La4Pt3Zn (Pmm2, No. 25), neutral platinum-site vacancy (site 1 of 3), 32-atom supercell | DFT-r2SCAN | mean outward shift of the defect site's first shell of neighbours: 0.046 Å | largest shift of a host atom: 0.107 Å